According to DFT-PBEsol, PdPb2 (space group I4/mcm) has an enthalpy of formation of -0.22 eV/atom.
At the DFT-HSE06 level, a (100)-oriented LuCu2Si2 surface (space group I4/mmm) (t_film = 3.9 Å) shows a calculated band gap E_g of 0.00 eV. When bulk LuCu2Si2 (I4/mmm) is measured, the band gap is 0 eV (a metal, no gap).
According to DFT-r2SCAN, a tin-on-silicon substitution in Ca2Pt6Si3 (space group P31m) (1 of 9 replaced) has a unit-cell parameter a of 7.348 Å, a length of lattice vector c of 4.213 Å, a doped-site bond distance d_avg, averaged over the 5 nearest neighbours of 2.637 Å and a ΔV_atom/V_atom of 2.200 %.
At the HISS level, a (010)-oriented CaBiO3 surface (space group P2_1/c) (t_film = 9.0 Å) (remark: doubtful: it includes the strain energy of another functional's geometry) shows a surface energy γ of 0.68 J/m^2.
According to r2SCAN+SOC, a (100)-oriented U2W surface (space group I4/mmm) (t_film = 8.5 Å) has a work function of 3.28 eV.
According to r2SCAN+SOC, an indium-on-platinum substitution in Pt2B (space group P6_3/mmc) (1 of 16 replaced) has a density of states within about 0.4 eV of the Fermi energy of 0.389 states/eV per atom.
At the PET-OMat-S (machine-learned potential) level, a cadmium-on-aluminum substitution in V2Ir3Al (space group P4/mmm) (1 of 4 replaced) shows an energy of substitution of 2.79 eV.
According to rVV10, a sheet of VPtS4 (space group C2/m) (2 layers) has a net spin moment of 0.17 μB per atom.
According to r2SCAN+SOC, a gallium-on-aluminum substitution (next to 8 Al and 4 W) in W2RuAl5 (space group P4/mmm) (1 of 20 replaced) has a density of states within about 0.4 eV of the Fermi energy of 0.530 states/eV per atom.
According to WC, Ba3Sr2In4 (space group P-3m1) (remark: doubtful: it includes the strain energy of another functional's geometry) has an enthalpy of formation of -0.48 eV/atom.
According to DFT-PBEsol, Au4In (space group C2/m) has a density of states within about 0.4 eV of the Fermi energy of 0.295 states/eV per atom.
According to DFT-HSE06, Ga3PAs2 (space group C2221) has a calculated largest spacing between adjacent energy levels near the Fermi level of 1.824 eV and a calculated gap between the highest occupied and lowest unoccupied levels of 1.824 eV.
According to DFT-PBEsol, Cs2HgBr (space group Cmcm) has a lowest optical phonon frequency at Γ (imaginary shown as negative) of 13.16 cm-1.
At the DFT-r2SCAN level, an antimony-on-selenium substitution in Th2N2Se (space group P-3m1) (1 of 6 replaced) shows a unit-cell parameter a of 4.044 Å, a length of lattice vector c of 7.305 Å, a doped-site bond distance d_avg, averaged over the 12 nearest neighbours of 3.450 Å and a ΔV_atom/V_atom of 1.725 %.
According to DFT-HSE06, a (101)-oriented Sr2CaAu2 surface (space group P4/mbm) (t_film = 11.8 Å) has a calculated band gap E_g of 0.00 eV.
According to MACE-MPA-0 (machine-learned potential), a silicon-on-tin substitution in chalcopyrite zinc tin antimonide (1 of 8 replaced) has an energy of substitution of 0.40 eV.